Compound & Space group & System & Method & Remark & E_strain [meV per atom] & Mean biaxial stress (tension positive) [GPa] \\
\hline
GeSe2O6 & P2_1/c & +1% (100) biaxial strain, out-of-plane dimension fixed & MACE-MPA-0+D3(BJ) (machine-learned potential) & doubtful: it relaxed to a cell whose proportions differ from the given one's by over 8% & 0.746 & 0.835 \\